| crystal | symmetry | theory | result |
|---|---|---|---|
| Hf4NS5 | #12 | r2SCAN meta-GGA | distance between the nearest hafnium and nitrogen atoms 2.26 Å; distance between the nearest hafnium and sulfur atoms 2.49 Å |
| Sr2Ag2Zn3 | #12 | r2SCAN meta-GGA | closest Zn–Zn contact distance 2.45 Å; distance between the nearest silver and zinc atoms 2.68 Å; distance between the nearest strontium and silver atoms 3.26 Å |
| Na3MnCr2O6 | #12 | r2SCAN+U | distance between the nearest manganese and oxygen atoms 1.98 Å; distance between the nearest chromium and oxygen atoms 1.99 Å; distance between the nearest sodium and oxygen atoms 2.28 Å |
| Ba2FeAs2 | #72 | r2SCAN+rVV10 | distance between the nearest iron and arsenic atoms 2.53 Å; distance between the nearest barium and iron atoms 3.29 Å |
| Ge2SiAs3 | #12 | r2SCAN+rVV10 | distance between the nearest silicon and arsenic atoms 2.37 Å; distance between the nearest germanium and silicon atoms 2.39 Å; distance between the nearest germanium and arsenic atoms 2.45 Å; closest Ge–Ge contact distance 2.45 Å |
| ScMgPtIn | #216 | r2SCAN meta-GGA | distance between the nearest magnesium and platinum atoms 2.90 Å; distance between the nearest scandium and indium atoms 2.90 Å; distance between the nearest scandium and platinum atoms 2.90 Å |
| Pd8Zn2Bi | #12 | r2SCAN meta-GGA | distance between the nearest palladium and zinc atoms 2.57 Å; distance between the nearest palladium and bismuth atoms 2.70 Å |
| V2W2Mo5 | #2 | r2SCAN meta-GGA | distance between the nearest vanadium and molybdenum atoms 2.64 Å; distance between the nearest tungsten and molybdenum atoms 2.69 Å |
| Au4AtCl3 | Cmm2 | r2SCAN+rVV10 | distance between the nearest gold and chlorine atoms 2.33 Å; distance between the nearest gold and astatine atoms 2.68 Å |
| RaSi4O9 | P-6c2 | r2SCAN meta-GGA | distance between the nearest silicon and oxygen atoms 1.60 Å; distance between the nearest radium and oxygen atoms 2.82 Å |
| Cr3H9S2O15 | #1 | r2SCAN+U+rVV10 | distance between the nearest hydrogen and oxygen atoms 0.97 Å; distance between the nearest sulfur and oxygen atoms 1.46 Å; distance between the nearest chromium and oxygen atoms 1.94 Å |
| SnSb2O3Br2 | #11 | r2SCAN+rVV10 | distance between the nearest antimony and oxygen atoms 1.95 Å; distance between the nearest tin and oxygen atoms 2.17 Å; distance between the nearest tin and bromine atoms 2.77 Å |
| CaMgCrO4F | #15 | r2SCAN+U | distance between the nearest chromium and oxygen atoms 1.69 Å; distance between the nearest magnesium and fluorine atoms 1.91 Å; distance between the nearest calcium and fluorine atoms 2.25 Å |
| Zr2Pd2Al | P4/mbm | r2SCAN meta-GGA | distance between the nearest zirconium and palladium atoms 2.67 Å; distance between the nearest palladium and aluminum atoms 2.88 Å |
| Sr2Ag12Zn5 | #166 | r2SCAN meta-GGA | closest Zn–Zn contact distance 2.64 Å; distance between the nearest silver and zinc atoms 2.68 Å; distance between the nearest strontium and silver atoms 3.35 Å |
| CuTeBr | #14 | r2SCAN+rVV10 | distance between the nearest copper and bromine atoms 2.36 Å; distance between the nearest copper and tellurium atoms 2.55 Å |